## P63/mmc Cd(10-10) on P63cm YInO3(11-20)
r2SCAN+rVV10 results
shortest interatomic distance across the interface: 2.24 Å
dipole-induced potential shift at the interface: 0.390 eV

## P63/mmc NbSe2(0001) on Pmn21 Ag3PSe4(110)
r2SCAN+rVV10 results
remark: this method failed a lab check: work of separation
ideal work of separation (W_sep): 0.286 J/m²

## spinel Mg2GeO4 (110)/cubic GaAs (110) junction
r2SCAN+rVV10 with HSE06 band edges results
valence band step from GaAs to Mg2GeO4: -2.97 eV
conduction band step from GaAs to Mg2GeO4: 0.973 eV

## orthorhombic GdAlO3 (001)/cubic Gd2O3 (110) junction
r2SCAN+rVV10 with HSE06 band edges results
remark: 4f levels left out
valence band step from Gd2O3 to GdAlO3: -0.136 eV
conduction band step from Gd2O3 to GdAlO3: 1.31 eV

## fcc Ag (111)/rock-salt HoN (100) stack
r2SCAN+rVV10 results
shortest interatomic distance across the interface: 2.47 Å
dipole-induced potential shift at the interface: 1.56 eV

## P-3m1 CaMg2As2(10-11) on F-43m InP(100)
r2SCAN+rVV10 with HSE06 band edges results
valence band step from InP to CaMg2As2: 0.286 eV
conduction band step from InP to CaMg2As2: 0.746 eV

## P4mm BaTiO3(110) on P42/mnm SnO2(110), fit 2
r2SCAN+rVV10 with HSE06 band edges results
valence band step from SnO2 to BaTiO3: 0.476 eV
conduction band step from SnO2 to BaTiO3: 0.908 eV

## CsCl-type YbPd (111)/hexagonal BN (0001) stack
r2SCAN+rVV10 results
shortest interatomic distance across the interface: 2.65 Å
dipole-induced potential shift at the interface: 1.14 eV